Relaxed structures from a DFT study of an O vacancy near the interface of SiO2 on the polar faces of 4H-SiC (model 3)

They can include metastable forms and reference structures, such as a clean host or a free molecule. Learned potentials proposed many of the starting structures, and made any amorphous part.

A reaction's end (C91FH9O61Si119), relaxed in HSE06:
281
Lattice="11.0972 0 0 -0.4268 11.089 0 -0.2774 0.1456 26.3739" pbc="T T T"
C 4.142 4.511 0.631
C 3.331 7.509 0.589
C 0.062 0.08 0.744
C 8.052 0.83 0.698
C 5.05 1.561 0.74
C 7.159 3.804 0.698
C 5.542 9.697 0.721
C 1.983 2.212 0.78
C 10.157 3.049 0.754
C 1.182 5.25 0.763
C 9.312 6.002 0.817
C 6.345 6.75 0.792
C 0.37 8.199 0.806
C 2.445 10.441 0.844
C 8.512 8.996 0.924
Si 9.798 1.298 1.292
Si 6.758 2.065 1.341
Si 3.737 2.777 1.279
Si 5.87 5.018 1.326
Si 2.897 5.767 1.278
Si 5.05 7.98 1.324
Si 4.215 10.922 1.317
Si 0.754 3.529 1.364
Si 8.873 4.277 1.351
Si -0.081 6.485 1.381
Si 8.054 7.244 1.407
Si 2.067 8.682 1.374
Si 10.24 9.464 1.398
Si 7.214 10.215 1.414
Si 1.648 0.565 1.637
C 9.755 1.299 3.214
C 6.75 2.05 3.224
C 3.743 2.785 3.196
C 8.876 4.259 3.24
C 5.88 5.004 3.214
C 2.91 5.756 3.19
C 5.036 7.969 3.218
C 4.189 10.915 3.225
C 0.771 3.523 3.252
C -0.075 6.482 3.265
C 8.035 7.224 3.28
C 2.069 8.689 3.265
C 10.2 9.449 3.287
C 7.184 10.198 3.279
C 1.635 0.563 3.425
Si 5.457 3.281 3.841
Si 2.481 4.027 3.847
Si 4.607 6.242 3.847
Si 6.321 0.325 3.874
Si 3.364 1.07 3.906
Si 0.334 1.815 3.921
Si 8.464 2.53 3.855
Si 10.588 4.76 3.877
Si 7.596 5.492 3.867
Si 1.635 6.968 3.879
Si 9.748 7.719 3.895
Si 6.748 8.457 3.874
Si 3.767 9.192 3.878
Si 8.906 10.674 3.889
Si 0.789 9.903 3.951
C 5.464 3.274 5.737
C 2.484 4.02 5.747
C 4.61 6.236 5.741
C 6.32 0.315 5.762
C 3.349 1.063 5.788
C 0.343 1.805 5.798
C 8.46 2.527 5.751
C 10.594 4.758 5.768
C 7.598 5.488 5.756
C 1.635 6.97 5.771
C 9.744 7.715 5.783
C 6.743 8.447 5.762
C 3.761 9.192 5.77
C 0.784 9.918 5.825
C 8.895 10.665 5.779
Si 1.632 0.569 6.416
Si 9.736 1.3 6.397
Si 6.745 2.04 6.365
Si 3.762 2.791 6.382
Si 0.78 3.531 6.396
Si 8.886 4.258 6.371
Si 5.886 5 6.364
Si 2.91 5.74 6.385
Si -0.072 6.484 6.397
Si 8.031 7.217 6.378
Si 5.036 7.955 6.383
Si 2.063 8.687 6.419
Si 10.168 9.432 6.424
Si 7.18 10.168 6.383
Si 4.192 10.912 6.398
C 6.742 2.031 8.245
C 8.894 4.259 8.249
C 5.882 4.997 8.246
C 1.626 0.566 8.309
C 9.738 1.292 8.27
C 3.754 2.784 8.261
C 0.783 3.525 8.282
C 2.903 5.738 8.273
C -0.068 6.489 8.284
C 8.037 7.216 8.259
C 5.03 7.947 8.268
C 2.056 8.689 8.306
C 10.168 9.433 8.313
C 7.18 10.154 8.268
C 4.183 10.905 8.276
Si 7.177 3.764 8.842
Si -0.086 0.07 8.942
Si 8.031 0.794 8.873
Si 5.024 1.548 8.883
Si 2.062 2.294 8.929
Si 10.169 3.013 8.883
Si 4.171 4.501 8.894
Si 1.199 5.251 8.916
Si 9.322 5.991 8.885
Si 6.33 6.725 8.87
Si 3.326 7.452 8.927
Si 8.466 8.928 8.928
Si 5.467 9.672 8.89
Si 2.479 10.415 8.928
Si 0.351 8.208 8.954
C 8.023 0.777 10.743
C 7.181 3.76 10.702
C 6.337 6.724 10.742
C 5.012 1.543 10.766
C 2.064 2.298 10.835
C 10.168 2.998 10.76
C 4.16 4.498 10.783
C 1.188 5.25 10.81
C 9.338 5.991 10.765
C 3.315 7.444 10.83
C 8.476 8.914 10.837
C 5.463 9.663 10.77
C 2.475 10.416 10.821
C -0.094 0.074 10.851
C 0.356 8.219 10.873
Si 6.74 2.026 11.29
Si 8.9 4.254 11.307
Si 5.893 4.993 11.296
Si 1.626 0.57 11.448
Si 9.686 1.3 11.437
Si 0.756 3.525 11.415
Si 8.044 7.165 11.43
Si 5.042 7.932 11.377
Si 7.174 10.146 11.39
Si 4.192 10.898 11.403
Si 3.78 2.788 11.476
Si 2.881 5.712 11.465
Si -0.07 6.486 11.466
Si 2.07 8.707 11.499
Si 10.169 9.446 11.521
C 6.732 1.999 13.1
C 8.925 4.263 13.125
C 5.873 4.996 13.108
C 5.048 7.894 13.24
C 1.627 0.601 13.33
C 0.724 3.53 13.294
C 8.049 7.111 13.345
C 7.16 10.113 13.264
C 4.212 10.886 13.29
C 9.628 1.309 13.365
C 2.866 5.689 13.408
C -0.048 6.496 13.385
C 2.102 8.733 13.434
C 3.815 2.791 13.455
C 10.175 9.469 13.478
Si 6.346 0.334 13.786
Si 0.258 1.807 13.847
Si 4.633 6.155 13.804
Si 6.761 8.349 13.823
Si 3.382 1.03 13.929
Si 8.3 2.666 13.855
Si 5.668 3.314 13.884
Si 10.526 4.769 13.891
Si 7.553 5.275 13.864
Si 2.407 3.927 14.031
Si 1.661 7.009 14.034
Si 9.729 7.691 14.008
Si 3.881 9.157 13.972
Si 8.796 10.663 14.002
Si 0.826 10.005 14.072
C 7.184 3.745 15.089
O 6.475 0.531 15.405
O 4.785 5.985 15.405
O 6.744 8.206 15.443
O 0.117 1.887 15.459
O 10.209 4.826 15.522
H 9.701 7.658 15.49
O 3.445 0.831 15.552
O 4.265 9.082 15.604
O 8.476 10.65 15.636
O 2.075 3.656 15.666
O 1.767 7.221 15.673
O 1.022 10.259 15.718
H 7.184 3.738 16.172
Si 1.047 2.668 16.515
Si 5.59 8.648 16.483
Si 7.125 11.041 16.462
Si 2.407 0.174 16.604
Si 4.665 5.96 16.992
Si 10.518 4.885 17.106
Si 1.84 6.791 17.231
O 1.735 1.469 17.334
O 6.323 9.867 17.269
O 7.929 1.112 17.504
O 0.05 3.452 17.516
O 5.286 4.543 17.451
O 0.555 5.92 17.486
O 3.151 5.913 17.493
O 5.3 7.392 17.472
O 2.696 10.523 17.836
O 9.332 5.444 18.062
O 1.794 7.849 18.454
O 6.916 3.134 18.902
Si 5.55 3.992 18.945
Si 7.561 1.654 18.955
Si 2.575 10.489 19.449
Si 9.581 6.267 19.465
O 10.473 7.641 19.459
O 4.363 3.097 19.575
O 6.519 0.664 19.71
O 5.693 5.378 19.74
O 8.931 1.712 19.817
Si 0.88 8.195 19.76
O 8.098 6.665 19.946
O 3.853 9.585 19.914
O 1.154 9.799 19.882
O 3.025 0.881 20.117
O 10.35 5.235 20.462
Si 6.642 6.359 20.573
O 5.877 7.785 20.651
Si 3.784 2.156 20.768
Si 4.783 8.904 21.056
O 1.322 7.608 21.221
Si 6.25 0.601 21.315
Si 8.992 1.776 21.422
O 4.994 1.551 21.667
O 2.852 3.053 21.743
O 5.576 10.15 21.758
O 9.329 3.263 21.891
Si 10.283 4.559 21.923
O 6.92 5.394 21.879
O 10.133 0.832 22.048
O 7.571 1.237 22.012
O 2.773 5.698 22.122
O 3.78 8.147 22.053
Si 2.461 7.277 22.329
O 0.638 4.214 22.524
Si 2.257 4.257 22.646
O 9.487 5.564 22.908
O 7.676 7.406 22.979
O 8.981 9.657 23.045
Si 7.902 5.815 23.084
Si 9.569 11.111 23.422
O 2.115 7.61 23.915
Si 8.153 8.591 23.898
O -0.076 11.145 24.115
O 2.71 4.172 24.215
O 8.976 0.579 24.534
O 7.497 5.201 24.515
O 6.262 0.229 24.744
O 7.454 2.578 24.687
O 5.248 3.927 24.684
O 4.239 8.991 24.673
O 6.873 9.043 24.745
O 4.161 6.328 24.767
F 9.243 7.979 24.879
Si 3.934 4.754 25.131
Si 3.311 7.697 25.063
Si 7.599 1.063 25.221
Si 6.773 3.931 25.224
Si 5.509 9.798 25.26
Si 0.875 0.446 25.583
O 1.407 2.012 25.749
O 1.795 10.598 25.801
H 4.77 1.688 26.018
H 9.912 3.226 26.031
H 0.847 5.384 26.04
H 9.04 6.154 26.1
H 6.115 6.896 26.072
H 0.095 8.339 26.085
H 8.252 9.186 26.224
